1. Ru(butadiene)(ethylbenzene)/O₂ thermal ALD process for Ru on Ru(10-15), doses: 10 Pa for 2 s then 100 Pa for 10 s, with 5 s purges, PhEt: ethylbenzene: a mean-field microkinetic model on RPBE//rev-vdW-DF2 (worse than guessing on published processes) (remark: this model missed its lab check; every site acts as a step edge in the model; the precursor already loosens a ligand as it lands; the model has no sink for the precursor's carbon, so any that stays limits growth; saturation is unsure, as dense layers rebuild the surface; unlimited, CVD-like growth from an endless supply of gas) net Ru growth per cycle at 300 °C 22000 atoms/nm²
2. the third transition state in the aqueous cleavage of the Si-N bond of Si(NHSiH3)2(NH2)-NHSiH3 (a cluster model of silicon nitride) by HF2⁻, 3 further explicit waters, etchant at 1 mol/L, associative path; at this point: H transfer: B3LYP-D4/C-PCM Si–N_LG distance (LG: leaving group) 1.999 angstrom, imaginary frequency magnitude 663 cm^-1
3. the gas-phase reaction Cd(OEt)2 → CdH(OEt) + MeCHO: transition-state theory on CCSD(T)//PBE0-D3(BJ) (remark: not checked against measurements) log10(k∞/s⁻¹) at 200 °C -2.7, log10(k∞/s⁻¹) at 300 °C 0.1, log10(k∞/s⁻¹) at 400 °C 2.1
4. interstitial Ti inside the layer in free-standing monolayer 2H-MoSe2: rev-vdW-DF2 (remark: the same atoms are lower as another defect; not checked against measurements) binding energy of the free neutral atom to the sheet (positive if bound) 2.87 eV
5. V_O in a-In-Zn-O (In:Zn = 2:1), E_F at CBM, ½O₂ as reference state, 168-atom structure no. 2: HISS (remark: a learned potential made the glass; not checked against measurements) formation energy E^f[X^q] of the lowest-energy site, q = +2 1.81 eV, formation energy E^f[X^q] of the lowest-energy site, q = 0 2.97 eV
6. solution-phase equilibrium C₉H₆NO⁻ + [Ni(H₂O)₆]²⁺ ⇌ [Ni(C₉H₆NO)(H₂O)₄]⁺ + 2 H₂O (solvent: water), ligand, in any protonation state: 8-hydroxyquinolinate: PBE0-D3(BJ)/SMD//B3LYP-D4 with 12 explicit outer waters (remark: the same calculation in ωB97M-V/SMD missed its lab check; the method's mean absolute error on like measurements is 2.2 log units) log K for binding at 25 °C 14.9
7. 4% biaxially stretched free-standing 2H-MoS₂ monolayer containing one molybdenum monovacancy: HSE06 (remark: a charge is only barely stable) most stable charge state for E_F at midgap 0.00 e, maximum stable defect charge q_max 1 e, most negative thermodynamically stable charge -1 e
8. loss of one H atom from adsorbed SiH₃Cl to the W(110) surface, leaving SiH₂Cl* and H*: RPBE//rev-vdW-DF2 (remark: it probably has a faster way to split) forward barrier E_a,fwd, referenced to the adsorbed reactant 0.02 eV, apparent activation energy relative to the gas-phase reactant -2.05 eV
9. La₂O₃(0001) (hexagonal phase, clean surface), surface O atom (bonded to 3 La, and to Mo of the adsorbate; 0.1 Å below the adsorbate-free surface's top heavy atom) beside the adsorbed product of the step MoO2Cl2 → MoO2Cl* + Cl*, adsorbed at an areal density of 0.83/nm²: PBEsol ΔSCF on r²SCAN+rVV10 geometries (remark: its lab check passed, but had no case like this; the product may have lower forms; a little less sure, as it converged slowly) binding energy E_b of the oxygen 1s level with respect to the vacuum level of the surface without adsorbates (calibrated to one measured line) 533.76 eV
10. diamond cubic Si in Fd-3m, interstitial Nb, charge +1, spin 1, about C3v symmetry, nucleus: Nb with 10 Si at 2.44 to 2.81 Å, part of the defect and with the most spin: HSE06 (remark: transition-metal guests' couplings missed their lab check; sensitive to the k-mesh; much of the isotropic part may be the PAW potential's error; the PAW potential put a test molecule's isotropic part far off; the orbital term is left out, and may be large) A_iso(⁹³Nb) -72.1 MHz
11. BuNH2 adsorbed on TiN(111), with a full layer of O in the places of the next N, and H on one O in three, associative (non-dissociative) adsorption at 1.08 nm⁻²: r²SCAN+rVV10 (remark: an idealized termination; at best metastable, as a reacted form is lower in r2SCAN+rVV10) total Bader charge summed over the adsorbate atoms, net of nuclear charge 0.14 e, ΔΦ_ads -0.84 eV
12. dissociative ionization of gaseous C₂F₃Cl into CF₂CCl + F⁺ + 2 e⁻ by electron impact, parent molecule: chlorotrifluoroethylene: CCSD(T)//ωB97X-D3(BJ) reaction threshold energy from thermochemistry at 0 K 22.36 eV
13. Ga(GeH₃)Cl₂(g) dissociating to GaCl₂(g) and GeH₃(g): ωB97M-V//ωB97X-D3(BJ) (remark: not checked against measurements) ΔE_diss(0 K) 2.79 eV
14. amorphous SiO₂ surface bearing 4.1 OH groups per nm², reaction O-H* + MoO2Cl2 → O-MoO2Cl* + HCl at a full inhibitor layer of 1,2,4-triazole (bound by triazole + OH* → C2H2N3* + H2O; 3.4 per nm²), less one molecule per cell,, 1.45 nm² supercell, gas pressure 10 Pa: transition-state theory on optB88-vdW//r²SCAN+rVV10 (remark: not checked against measurements; one patch of a glass that a learned potential made; the slab has a lower form; with estimated vibrations) base-10 logarithm of the per-site net rate in s⁻¹ at 250 °C, assuming no competing reactions 1.7, base-10 logarithm of the per-site net rate in s⁻¹ at 400 °C, assuming no competing reactions 1.3, base-10 logarithm of the per-site net rate in s⁻¹ at 550 °C, assuming no competing reactions 1.0
15. bixbyite indium(III) oxide, aluminum on the indium site, Wyckoff 8a site with 6 O neighbours, mean distance 2.18 Å, chemical potentials set to the elemental phases: HSE06 (remark: not checked against measurements) defect formation enthalpy with the Fermi energy at midgap -2.90 eV, stable charge state q at midgap E_F 0.00 e, charge-state +2 formation energy (E_F at the VB maximum) -3.92 eV, charge-state 0 formation energy (E_F at the VB maximum) -2.90 eV
16. wurtzite aluminum nitride, carbon on the nitrogen site, charge +1, spin 1, about C1 symmetry, nucleus: Al with 3 N at 1.85 Å and 1 C at 2.15 Å, 2.15 Å from the atom with the most spin: r²SCAN on HSE06 geometries (remark: the isotropic part lacks core polarization) isotropic component of the aluminum-27 hyperfine interaction -8.59 MHz, axial part b of the aluminum-27 hyperfine interaction (A∥ = A_iso + 2b) 7.04 MHz
17. clean Al(111) surface after uptake of 10.9 S atoms/nm², reaction S(g) → S(surface), lateral cell area of 0.83 nm²: RPBE//r²SCAN+rVV10 (remark: r2SCAN+rVV10 missed its lab check; a rebuilt layer, which a real surface needn't reach) mean energy of reaction for building up this coverage from zero -4.40 eV
18. electron-impact cracking of SnOCl gas to SnCl⁺ + O + 2e⁻: r²SCAN-D4//ωB97X-D3(BJ) (remark: not checked against measurements) reaction threshold energy from thermochemistry at 0 K 10.81 eV
19. H-terminated Si(001)-(2×1) apart from the reaction site, with one subsurface As atom directly below the reaction site, reaction Cl* + H* → HCl(g) (recombinative desorption) at neighbouring atoms of two dimers in one row (Si-Cl and Si-H), 2.36 nm² slab cell: transition-state theory on r²SCAN+rVV10 (remark: this method missed its lab check on barriers; the products lie above the transition state) lg(k/s⁻¹) at 400 °C -1.7, lg(k/s⁻¹) at 600 °C 1.7, lg(k/s⁻¹) at 800 °C 3.9, lg(k/s⁻¹) at 1000 °C 5.4
20. m-hafnia, nitrogen-nitrogen pair (Nᵢ–Nᵢ), charge +2, at a 3-fold site of O, C1 symmetry, local vibrational mode: the 2nd highest of 4: r²SCAN E_kin(atom)/E_kin(mode) for the other of the two N atoms in the defect 0.66, fraction of the mode's kinetic energy on one O atom 1.31 Å from the defect N atom 0.29, KE(N)/KE(mode) for one of the defect's two N atoms 0.02
21. 3C-silicon carbide, selenium on the carbon site, charge state +2, free-carrier scattering neglected, defect concentration 1 × 10²⁰ cm⁻³: r²SCAN + T-matrix and Boltzmann transport (remark: this method missed its lab check on dopants that give free carriers) average defect scattering rate of 2 THz phonons from mass contrast alone 0.44 ns⁻¹, average defect scattering rate of 3 THz phonons from mass contrast alone 3.0 ns⁻¹, average defect scattering rate of 4 THz phonons from mass contrast alone 15 ns⁻¹, average defect scattering rate of 6 THz phonons from mass contrast alone 250 ns⁻¹, average defect scattering rate of 8 THz phonons from mass contrast alone 110 ns⁻¹, average defect scattering rate of 12 THz phonons from mass contrast alone 62 ns⁻¹
22. the aqueous cleavage of the Si-Sn bond of SiF3-SnH3 (a cluster model of SiGeSn) by F⁻, 3 further explicit waters, etchant at 1 mol/L, associative path: PBE0-D3(BJ)/SMD//B3LYP-D4 (remark: this method missed its lab check) Gibbs free energy of the first intermediate (adduct) relative to the separated reactants at 25 °C -17.2 kJ/mol, Gibbs energy of the Si–O bond-forming transition state (TS2) at 25 °C measured from the reactants at infinite separation 2.1 kJ/mol, relative free energy at 25 °C of the adduct formed as the second intermediate, with the sum of the isolated reactants set to zero -11.7 kJ/mol, free energy of the third transition state (Si-Sn bond breaking) with respect to the isolated reactants at 25 °C -2.9 kJ/mol, relative free energy ΔG of the bond-cleaved intermediate Int3 bearing a new group on the centre at 25 °C (separated reactants taken as zero) -23.4 kJ/mol, ΔG(TS4) vs. separated reactants (2 H transfers, 25 °C) -14.3 kJ/mol
23. cubic molybdenum (Mo) in Im-3m, free-standing 0.89 nm thick (110) film, 4 ML thick: r²SCAN (remark: this method missed its lab check on elements' work functions) Φ 4.65 eV
24. HCl* → Cl* + H* on O-precovered Ir(111) (5.8 O/nm²), simulation cell of 1.03 nm² in the surface plane: optB88-vdW//rev-vdW-DF2 (remark: the same calculation in rev-vdW-DF2 missed its lab check on clean surfaces' barriers; any barrier to entering the layer is left out) apparent activation energy relative to the gas-phase reactant -0.29 eV